H-passivated Ge(110), reaction CH3(g) + H* → CH4(g) (abstraction by a radical) at a surface Ge atom, 1.36 nm² cell by HSE06-D3(BJ)//r²SCAN+rVV10 with a CCSD(T) cluster correction (remark: not checked against measurements) => energy of adsorption before reaction, with negative values for bound states -0.12 eV, reaction energy from separated reactants to separated products -1.54 eV, reaction energy excluding product desorption (separated reactants to adsorbed products) -1.65 eV, desorption energy of the volatile product 0.11 eV
amorphous oxide with a metal composition of In:Ga:Zn = 4:1:1, random atom, defect-free by LAK ΔSCF on r²SCAN geometries (remark: not checked against measurements; a learned potential made the glass) => Ga 2p core-level shift (CLS) averaged over 14 sites and referenced to the mean Ga binding energy in the defect-free film 0.01 eV, E$_b$(Ga 2p, lowest of 14 sites) − E$_b$(Ga 2p, defect-free film mean) -0.37 eV, shift in Ga 2p core-electron binding energy (ΔCEBE) from the Ga average of the film without defects, maximum of 14 sites 0.36 eV, Ga 2p ΔBE spread (1σ over 14 sites) 0.19 eV, mean Ga 2p core-level binding-energy shift over the 8 sites bonded to 4 O (relative to the Ga mean in the defect-free film) 0.03 eV, mean Ga 2p core-level binding-energy shift over the 5 sites bonded to 5 O (relative to the Ga mean in the defect-free film) -0.01 eV
a single Pd adatom at a close-packed step of Al(100) by DFT (PBEsol) (remark: the same calculation in r2SCAN+rVV10 missed its lab check on metal adatoms) => ΔE$_{ads}$ at the bottom of the step, from the free atom (negative for exothermic adsorption) -5.643 eV
amorphous In-Ga-Zn oxide (In:Ga:Zn = 5:1:6), O atom (neighbours In at 2.06 Å (which has 6 O), In at 2.08 Å (5 O), In at 2.14 Å (6 O); 3.62 Å from the defect) at an O vacancy (charge 0; the missing O was bonded to 4 Zn; nearest metals Zn at 1.5 Å, Zn at 1.6 Å, Zn at 1.7 Å, Zn at 2.9 Å and Zn at 3.2 Å) by r²SCAN ΔSCF (remark: not checked against measurements; a learned potential made the glass) => O 1s core-level shift (CLS) from the mean O binding energy in the pristine film -0.31 eV
Si$_3$H$_8$* → SiH$_3$SiH$_2$SiH$_2$* + H* reaction on PF$_3$-precovered (3.1 PF$_3$/nm²) RuSi(110) of CsCl type with Ru/Si termination, 0.97 nm² cell by optB88-vdW//rev-vdW-DF2 (remark: the same calculation in rev-vdW-DF2 missed its lab check on clean surfaces' barriers; an adsorbate has partly split; it may split as it lands) => forward activation barrier from the adsorbed reactant 0.31 eV
the reaction cyclo[C(CH2)CCCHCH(O)]* → cyclo[C(CH)CCCHCH(O)]* + H* on Ir(100) by rev-vdW-DF2 (remark: not checked against measurements) => energy of reaction with all species adsorbed separately 0.26 eV
ZnO (P63mc), Na on Zn's site at the threading mixed (a+c) dislocation, Burgers vector 1/3⟨11-23⟩, line along [0001], glide plane (1-100), lowest core structure found, one defect per 10.4 Å of line by DFT (r2SCAN) => distance between Na and its closest neighboring atom at the core, charge -1 2.23 Å, Loewdin partial charge of the sodium atom at the dislocation core, for overall defect charge -1 0.68 e, core-centre distance of the minimum-energy site, charge -1 4.8 Å, excess Voronoi volume, in the undecorated dislocation core, of the lowest-energy site for defect charge -1 3.8 %
clean GaAs(110), etch step COF2(g) → COF (on 1 As) + F (on 1 Ga) (COF2 breaking its C-F bond), 1.35 nm² cell by HSE06-D3(BJ)//r²SCAN+rVV10 (remark: its k-points omit Γ, so the gap may be too wide; the saddle covers only a later part of the step) => computed thin-slab band gap including surface states at the transition state 2.03 eV
(110) surface of molybdenum, initially bare, with 10.7 chlorine atoms added per square nanometer, recoil ejection of Cl from the surface, kick along the outward normal to the Cl atom, which has 1 Cl-Mo bond to the surface and is outermost, 0.84 nm² cell at 0 K by DFT (r2SCAN) (remark: this method missed its lab check on differences between elements' cohesive energies) => rigid dissociation energy for loss of neutral Cl (no atoms relaxed) 3.33 eV
4H-SiC (P63mc), Al on Si's site next to Al on Si's site, 4H polytype, charge 0, spin 1, on the quasi-cubic site of Si and the quasi-cubic site of Si, about Cs symmetry, nucleus: Si with 4 C at 1.84 to 1.89 Å, 1.84 Å from the atom with the most spin by r²SCAN on HSE06 geometries (remark: the ground state is unsure; probably depends on the cell's size; the isotropic part lacks core polarization) => isotropic HFCC of ²⁹Si 12.0 MHz, anisotropic ²⁹Si hyperfine constant b (A∥ = a + 2b) -0.64 MHz
reaction Ti(N(CH3)2)2Cl2* → Ti(CH3NCH2)(N(CH3)2)Cl2* + H* on Al-terminated γ-TiAl(110) precovered with 3.7 CH3CH(CH2)CH3 per nm², 1.37 nm² cell by optB88-vdW//rev-vdW-DF2 (remark: the same calculation in rev-vdW-DF2 missed its lab check on clean surfaces' barriers; the barrier may be too high, as the path starts above the reactants' lowest state; the surface itself rearranges; the layer rearranges into a higher form than its reference, and a lower one may exist; may include a further rebuilding of the surface) => TS energy vs. gas-phase reactant 1.17 eV
Ti-N bond breaking by aqueous HCl etchant on surface-oxidized Ti nitride (surface cluster model TiF$_3$-NH$_2$), 3 further explicit waters, etchant at 1 mol/L, its parts already together, a path on which the metal first binds the new group by B3LYP-D4/C-PCM (remark: this method missed its lab check; the metal has fewer neighbors than in many solids, so may react far more easily than its film; the metal may hold too few waters; ωB97M-V's barriers on metals are below measured ones) => ΔG(lower → upper point) at T = 25 °C using the barrier-determining pair from ωB97M-V 57.0 kJ mol⁻¹
cobalt (P6$_3$/mmc), [$\bar{1}$2$\bar{1}$0] step (for a miscut toward (0001)) on the (10$\bar{1}$1) surface, unreconstructed, terrace ending in a close pair of planes, one layer high, from the vicinal (20-23) surface with terraces 10.0 Å wide, second lowest-energy edge termination in PBEsol, whose least coordinated atom is Co with 7 neighbours, for the Co atom with 8 neighbours within 2.92 Å by DFT (PBEsol) => outward displacement from the bulk position normal to the vicinal surface -0.05 Å, mean bond-length relaxation (d − d$_{bulk}$)/d$_{bulk}$ -0.8 %, ε$_d$ − E$_F$ (occupied states only) -2.00 eV, atomic moment μ$_{at}$ 1.77 μ_B
non-crystalline In-Zn oxide of metal composition In:Zn = 1:5, O atom (neighbours Zn at 1.90 Å (which has 4 O), Zn at 1.93 Å (4 O), Zn at 2.02 Å (4 O), Zn at 2.15 Å (5 O); 2.83 Å from the defect) at interstitial H (charge -1; as H on metal; nearest metals Zn at 1.6 Å, Zn at 1.8 Å, Zn at 2.2 Å, Zn at 3.3 Å and Zn at 3.3 Å) by LAK on r²SCAN geometries (remark: such values missed their lab check; a learned potential made the glass; usually not the lowest form at this charge; includes a lasting rearrangement of the glass) => ¹⁷O quadrupolar coupling constant C_Q -2.46 MHz, EFG tensor asymmetry 0.69
Au(100) slab, initially bare, with F surface coverage of 0.7 atoms per square nanometre, 1.34 nm² cell by r²SCAN+rVV10 (remark: from a provisional projection) => average back-bond ICOHP to Au before surface modification (bonds that stay intact, surface Au that receives 1 added F) -0.71 eV, mean ICOHP per intact Au–Au back bond in the modified surface, surface Au carrying 1 added F -0.65 eV
non-crystalline Ga$_2$O$_3$, Ga atom (with a share of the trapped electrons; neighbours O at 1.89, 1.98 and 2.02 Å; nearest metal Ga at 2.52 Å; 1.69 Å from the defect) at an O vacancy (charge 0; the missing O was bonded to 3 Ga; nearest metals Ga at 1.4 Å, Ga at 1.7 Å, Ga at 2.3 Å, Ga at 3.3 Å and Ga at 3.4 Å) by DFT (r2SCAN) (remark: such values missed their lab check; a learned potential made the glass; includes a lasting rearrangement of the glass; the sign means little, as η is near 1) => C_Q(⁷¹Ga) 17.6 MHz, EFG tensor asymmetry 0.96
pristine titanium (0001) substrate, surface Ti atom (bonded to 9 Ti, and to Co of the adsorbate; level with the adsorbate-free surface's top heavy atom) beside the adsorbed product of the step CoCp(CO)2 → Co(C5H5)(CO)* + CO*, coverage 0.84 per nm² by RPBE ΔSCF on r²SCAN+rVV10 geometries (remark: its lab check passed, but had no case like this; the product may have lower forms) => Ti 2p3/2 core-level binding energy (CLBE, Fermi-level reference, aligned to one measured peak) 453.66 eV, Ti 2p3/2 relative binding energy (substrate line set to zero) -0.08 eV
SiCl$_2$I* → SiCl$_2$* + I* on Si-terminated HfSi(210) (b < c < a) by harmonic transition-state theory on RPBE//rev-vdW-DF2 => log₁₀ of the forward rate constant k$_f$ (s⁻¹) at 200 °C 11.8, log₁₀ of the forward rate constant k$_f$ (s⁻¹) at 300 °C 11.9, log₁₀ of the forward rate constant k$_f$ (s⁻¹) at 400 °C 12.0, log10 of the backward rate constant in site⁻¹ s⁻¹ at 300 °C and unit coverages 10.6
gaseous SiOFBr, name: bromofluorooxosilicon by binary-encounter-Bethe (BEB) theory on Hartree-Fock orbitals with an ωB97M-V threshold (remark: this method missed its lab check) => maximum total electron-impact ionization cross section 7.95 Å²
bare GaN(10-10), C atom (bonded to O and Mo, and to N of the surface) of intact adsorbed Mo(CO)6, coverage 1.01 per nm² by HSE06 ΔSCF on r²SCAN+rVV10 geometries (remark: not checked against measurements; less sure, as electrons probably drifted into a level that the hole pulls down) => core-electron binding-energy shift of C 1s relative to C bonded to O and Mo in molybdenum hexacarbonyl vapour -1.75 eV
a-Si$_2$N$_2$O slab carrying 1.7 NH$_2$, 3.4 OH and 3.4 NH per nm² of surface, etch step (*NH)2(*O)Si(OH) + HF(g) + NH3(g) → (*NH)(*O)SiF(OH) + *NH2 + NH3(g) (HF breaking the Si-N back bond, with NH3 as the proton's relay), at the Si that starts bonded to O at 1.62, O at 1.66, N at 1.70 and N at 1.73 Å, whose 1.73 Å bond breaks, 1.18 nm² cell by HSE06-D3(BJ)//r²SCAN+rVV10 (remark: not checked against measurements; a proton is already shared or passed in the adsorbed state; one patch of a glass that a learned potential made; one site of one small amorphous model; the surface is metastable, as it has a lower form) => combined adsorption energy E$_{ads}$ of both molecules in the pre-reaction complex (negative if favourable) -1.74 eV
low-density a-InGaZnO$_4$ (5.53 g/cm³) with interstitial O, at a site where it rests at charge 0 as a peroxide ion, with O bonded to In at 2.29 Å, In at 2.29 Å, and O bonded to In at 2.12 Å, In at 2.22 Å, In at 2.31 Å by DFT (r2SCAN) (remark: a learned potential made the glass; not checked against measurements, and a related check on crystals missed; a single hole may be bound too weakly; one site in one model; a lower form exists) => E$_c$ − ε(-1/-2) 1.06 eV, ε(-1/-2) − E$_v$ 0.18 eV
Ru-for-Al substitution at the Σ7 [$\bar{1}$11] (321) symmetrical tilt GB of NiAl (CsCl prototype), 3.26 solute atoms per nm² by PBEsol + Landauer transport (remark: the same calculation in r2SCAN missed its lab check on pure metals' clean boundaries; may not be converged) => solute-induced increase in specific grain boundary resistance 0.308 fΩ m², ASR (area-specific resistance) 1.02 fΩ m², average probability of electron reflection 51.7 %, Landauer conductance per unit cross-sectional area 0.5076 ×10¹⁵ S/m²
reactant complex of the gas-phase abstraction Rh(EtCp)(CO)2 + H → Rh(cyclo[C(CHCH3)CHCHCHCH])(CO)2 + H2, doublet by ωB97X-D3(BJ) => entropy relative to the separated reactants at 298 K and 1 bar -88.2 J/(mol K), length of the extra rhodium-hydrogen bond connecting the two reaction partners 1.56 Å, Rh–H Mayer BO (additional inter-reactant bond) 0.84, Hirshfeld charge of the first reactant fragment 0.08 e, fragment spin population of reactant 1 1.00